First-principles data

Q: What does BEEF-vdW give for a neutral O interstitial (Oᵢ) in PdAu₃ (Pmm2) (32-atom cell)?
A: The density of states within about 0.4 eV of the Fermi level is 0.389 states/eV per atom.